Simulation summary

bare m-HfO2(-111) surface with HBr added (0.8 per nm²), recoil ejection of Br from the surface, outermost Br atom with 3 Br-Hf bonds to the surface, 5.594 eV recoil along the outward surface normal, 1.31 nm² cell, 0 K, single trajectory by r2SCAN molecular dynamics → force pulling the Br back (at 14.8 fs) 1.47 eV/Å, force pulling the Br back (at 29.8 fs) 1.43 eV/Å, force pulling the Br back (at 44.8 fs) 1.16 eV/Å, force pulling the Br back (at 62.8 fs) 0.90 eV/Å, force pulling the Br back (at 80.8 fs) 0.69 eV/Å